compound & symmetry & theory & mean atomic volume [Å^3/atom] \\
\hline
NiPrC$_2$ & Amm2 & MACE-MPA-0 (machine-learned potential) & 13.6 \\
Co$_2$VTiAs$_2$ & P$\bar{4}$m2 & DFT (PBEsol) & 13.9 \\